At the DFT-LDA level, NiPtRuSi3 (R3m) (remark: doubtful: it includes the strain energy of another functional's geometry) shows a formation energy of -0.31 eV per atom.
According to GGA-PBEsol, BaMn2BiAs (I4mm) (remark: not the ground state) has a transverse speed of sound in a polycrystal of 2.120 km/s and an elastic Debye temperature of 250.0 K.
According to BLYP, V4Ta2ZrHfGe4 (I4mm) (remark: doubtful: it includes the strain energy of another functional's geometry) has an energy of mixing from HfTaV2Ge2 and ZrTaV2Ge2 in the P4mm structure of 0.252 meV/atom.
According to GGA-PBEsol, ScAuC2 (Amm2) (remark: without LO-TO splitting) has a highest zone-center phonon of 1428 cm⁻¹.
At the PET-OMat-S (machine-learned potential) level, AlBN2 (R3m) ([0001] axis strained uniaxially by +1.5%) shows an energy relative to the unstrained cell of 3.714 meV/atom and a uniaxial stress, positive in tension of 9.600 GPa.
At the DFT-LDA level, Ag2In2SeS3 (C2) (+1% biaxial strain in the (001) plane) shows an energy relative to the unstrained cell of 0.981 meV/atom and a mean in-plane stress, positive in tension of 0.656 GPa.
According to WC, Bi2ScNaO6 (R3) ((0001) in-plane biaxial strain of -1.5%) has a calculated band gap of 0.91 eV.
According to GGA-PBEsol, In2LuKBr6 (R3) has a formation energy of -1.44 eV per atom.